r²SCAN+rVV10 gives a parallel InSe homobilayer undergoing a sliding-induced stacking transition from AbbA BccB to AbbA CaaC (+2% equibiaxial strain, bottom-up stacking notation, uppercase anions) (remark: this method missed its lab check) a Frenkel–Kontorova width of a shear-type domain wall of 3.37 nm.

rev-vdW-DF2 gives a sliding α-In2Se3 vdW bilayer (outer cation planes fourfold coordinated, initial stacking AbBcA BaCcB, final stacking AbBcA CbAaC) (-2% equibiaxial strain, bottom-up stacking notation, uppercase anions) (remark: the same calculation in r2SCAN+rVV10 missed its lab check; a layer's own planes slip at some shifts, so it may keep its form only by symmetry; sensitive to the choice of valence shells) a Frenkel–Kontorova width of a shear-type domain wall of 3.36 nm.

r²SCAN+rVV10 predicts that a parallel bilayer of WS2 sliding from AbA BcB to AbA CaC stacking (under a vertical pressure of 2 GPa, sites lettered from the bottom, anions in capitals) (remark: this method missed its lab check) has a Frenkel–Kontorova width of a shear-type domain wall of 3.39 nm.

LDA predicts that R-stacked bilayer H-MoTe2 along the AbA BcB → AbA CaC sliding path (-4% equibiaxial strain, bottom-up stacking notation, uppercase anions) (remark: the same calculation in r2SCAN+rVV10 missed its lab check) has a Frenkel–Kontorova width of a shear-type domain wall of 3.88 nm.

rev-vdW-DF2 gives a stack of two antiparallel SnS2 monolayers slipping from the AbC AcB to the AbC BaC stacking sequence (stacking listed bottom to top, anions in uppercase) (remark: the same calculation in r2SCAN+rVV10 missed its lab check; sensitive to the choice of valence shells) a Frenkel–Kontorova width of a shear-type domain wall of 3.43 nm.

r²SCAN+rVV10 predicts that a bilayer of WSSe (S-W-Se from the bottom) on WSSe (Se-W-S from the bottom) sliding from AbA BcB to AbA CaC stacking (stacking listed bottom to top, anions in uppercase) (remark: this method missed its lab check) has a Frenkel–Kontorova width of a shear-type domain wall of 4.32 nm.

r²SCAN+rVV10 gives a bilayer of MoSSe (Se-Mo-S from the bottom) on MoSSe (S-Mo-Se from the bottom) sliding from AbA BcB to AbA CaC stacking (stacking listed bottom to top, anions in uppercase) (remark: this method missed its lab check) a Frenkel–Kontorova width of a shear-type domain wall of 4.34 nm.

rev-vdW-DF2 predicts that a stack of two identically oriented MoS2 monolayers gliding from the AbA BcB to the AbA CaC arrangement (-4% equibiaxial strain, bottom-up stacking notation, uppercase anions) (remark: the same calculation in r2SCAN+rVV10 missed its lab check; sensitive to the choice of valence shells) has a Frenkel–Kontorova width of a shear-type domain wall of 4.53 nm.

optB86b-vdW predicts that a parallel GaSe homobilayer undergoing a sliding-induced stacking transition from AbbA BccB to AbbA CaaC (stacking listed bottom to top, anions in uppercase) (remark: the same calculation in r2SCAN+rVV10 missed its lab check; sensitive to the choice of valence shells) has a Frenkel–Kontorova width of a shear-type domain wall of 4.20 nm.

r²SCAN+rVV10 gives a parallel bilayer of MoSe2 sliding from AbA BcB to AbA CaC stacking (at -1% biaxial strain, sites lettered from the bottom, anions in capitals) (remark: this method missed its lab check) a Frenkel–Kontorova width of a shear-type domain wall of 4.26 nm.

optB86b-vdW predicts that a stack of two antiparallel HfSe2 monolayers slipping from the AbC AcB to the AbC BaC stacking sequence (-2% equibiaxial strain, bottom-up stacking notation, uppercase anions) (remark: the same calculation in r2SCAN+rVV10 missed its lab check; rough, as the gap is nearly or fully closed; sensitive to the choice of valence shells) has a Frenkel–Kontorova width of a shear-type domain wall of 4.53 nm.

r²SCAN+rVV10 gives an antiparallel bilayer of ZrSe2 sliding from AbC AcB to AbC BaC stacking (at -4% biaxial strain, sites lettered from the bottom, anions in capitals) (remark: this method missed its lab check) a Frenkel–Kontorova width of a shear-type domain wall of 4.72 nm.

LDA gives a stack of two antiparallel PtSe2 monolayers slipping from the AbC AcB to the AbC BaC stacking sequence (at 8 GPa vertical pressure, sites listed from the bottom up, capitals for anions) (remark: the same calculation in r2SCAN+rVV10 missed its lab check) a Frenkel–Kontorova width of a shear-type domain wall of 1.48 nm.

optB86b-vdW gives a parallel BN bilayer along the Ab Bc → Ab Ca sliding path (stacking listed bottom to top, anions in uppercase) (remark: the same calculation in r2SCAN+rVV10 missed its lab check; sensitive to the choice of valence shells) a Frenkel–Kontorova width of a shear-type domain wall of 6.76 nm.

r²SCAN+rVV10 gives a stack of two antiparallel SnSe2 monolayers slipping from the AbC AcB to the AbC BaC stacking sequence (stacking listed bottom to top, anions in uppercase) (remark: this method missed its lab check) a Frenkel–Kontorova width of a shear-type domain wall of 3.60 nm.

LDA predicts that a stack of two identically oriented WSe2 monolayers gliding from the AbA BcB to the AbA CaC arrangement (at 4 GPa vertical pressure, sites listed from the bottom up, capitals for anions) (remark: the same calculation in r2SCAN+rVV10 missed its lab check) has a Frenkel–Kontorova width of a shear-type domain wall of 2.43 nm.

rev-vdW-DF2 predicts that a parallel bilayer of MoSi2N4 sliding from AbBcBbA BcCaCcB to AbBcBbA CaAbAaC stacking (stacking listed bottom to top, anions in uppercase) (remark: the same calculation in r2SCAN+rVV10 missed its lab check; sensitive to the choice of valence shells) has a Frenkel–Kontorova width of a shear-type domain wall of 7.35 nm.

r²SCAN+rVV10 gives a stack of two antiparallel PtS2 monolayers slipping from the AbC AcB to the AbC BaC stacking sequence (+2% equibiaxial strain, bottom-up stacking notation, uppercase anions) (remark: this method missed its lab check) a Frenkel–Kontorova width of a shear-type domain wall of 3.25 nm.

LDA predicts that a bilayer of α-In2Se3-type In2S3 (fourfold side up) on α-In2Se3-type In2S3 (fourfold side down) sliding from AbBcA BaCcB to AbBcA CbAaC stacking (stacking listed bottom to top, anions in uppercase) (remark: the same calculation in r2SCAN+rVV10 missed its lab check; a layer's own planes slip at some shifts, so it may keep its form only by symmetry) has a Frenkel–Kontorova width of a shear-type domain wall of 3.24 nm.

optB86b-vdW predicts that a stack of two antiparallel HfS2 monolayers slipping from the AbC AcB to the AbC BaC stacking sequence (+4% equibiaxial strain, bottom-up stacking notation, uppercase anions) (remark: the same calculation in r2SCAN+rVV10 missed its lab check; sensitive to the choice of valence shells) has a Frenkel–Kontorova width of a shear-type domain wall of 4.54 nm.